First-principles data

| Crystal | Space group | Theory | Result |
|---|---|---|---|
| β-copper monoiodide | P3̄m1, no. 164 | r²SCAN+rVV10 | root-mean-square displacement of Cu along one axis at 0 K 0.059 Å; root-mean-square displacement of I along one axis at 0 K 0.044 Å |
| EuZn₂Ge₂ | P4/nmm, no. 129 | r2SCAN meta-GGA | root-mean-square displacement of Eu along one axis at 0 K 0.039 Å; root-mean-square displacement of Zn along one axis at 0 K 0.048 Å; root-mean-square displacement of Ge along one axis at 0 K 0.044 Å |
| Zn₃CoFe₈O₁₆ | P4̄m2, no. 115 | r²SCAN+U | root-mean-square displacement of Zn along one axis at 0 K 0.040 Å; root-mean-square displacement of Co along one axis at 0 K 0.040 Å; root-mean-square displacement of Fe along one axis at 0 K 0.039 Å; root-mean-square displacement of O along one axis at 0 K 0.052 Å |
| CuMg2O3 | C2/m | r2SCAN meta-GGA | root-mean-square displacement of Cu along one axis at 0 K 0.039 Å; root-mean-square displacement of Mg along one axis at 0 K 0.048 Å; root-mean-square displacement of O along one axis at 0 K 0.053 Å |
| W₂Ga₅ | P4/mbm, no. 127 | r2SCAN meta-GGA | root-mean-square displacement of W along one axis at 0 K 0.028 Å; root-mean-square displacement of Ga along one axis at 0 K 0.043 Å |
| Ni3Sn4 | R-3m | r2SCAN meta-GGA | root-mean-square displacement of Ni along one axis at 0 K 0.043 Å; root-mean-square displacement of Sn along one axis at 0 K 0.037 Å |
| manganese(II) hexacyanoruthenate(II) (Mn₂Ru(CN)₆) | P3̄1m, no. 162 | r2SCAN meta-GGA | root-mean-square displacement of Mn along one axis at 0 K 0.048 Å; root-mean-square displacement of Ru along one axis at 0 K 0.035 Å; root-mean-square displacement of C along one axis at 0 K 0.061 Å; root-mean-square displacement of N along one axis at 0 K 0.069 Å |
| Nd₃Sb₅O₁₂ | I4̄3m, no. 217 | r2SCAN meta-GGA | root-mean-square displacement of Nd along one axis at 0 K 0.034 Å; root-mean-square displacement of Sb along one axis at 0 K 0.035 Å; root-mean-square displacement of O along one axis at 0 K 0.060 Å |